Computed values

formula, system, method, remark, result
amorphous InGaZnO4 of low density (5.24 g/cm³), "O atom (bonded to 1 In and 1 Ga; to 2 In and 1 Ga without the defect; 1.59 Å from the defect) at interstitial H (charge -1; as a hydroxyl; nearest metals Zn at 2.4 Å, Zn at 2.4 Å, Ga at 2.6 Å, In at 2.9 Å and In at 3.5 Å)", r²SCAN, "not checked against measurements; a learned potential made the glass; it may ionize in a larger cell; metals trap two of the electrons, and in HSE06 such forms are almost never as stable as charge +1; without the cell's charged background, about 0.2 eV higher per unit of positive charge; with the core hole its sign may differ", initial-state ΔBE(O 1s) vs. the O mean in the defect-free film -0.94 eV; defect-induced initial-state shift in the O 1s binding energy of the same atom -0.81 eV
"NH₂/NH-terminated a-Si₃N₄ (4.3 NH₂ nm⁻², 4.3 NH nm⁻²)", "intact adsorbed ZrCp(NMe2)3, coverage = 0.86/nm2", r2SCAN on r2SCAN+rVV10 geometries, "one small patch, and a learned potential made the glass; the surface is metastable, as it has a lower form; partly dissociated, with a bond stretched by over 18%; a bond of the surface opens", ΔE_vac relative to the adsorbate-free surface -0.46 eV